DFT results

formula, theory, "electronic relative permittivity at the centre of a thin slab, normal to its plane"
fully Cl-covered Si(111) (one terminal Cl per top Si), r2SCAN on r2SCAN+rVV10 geometries, 10.8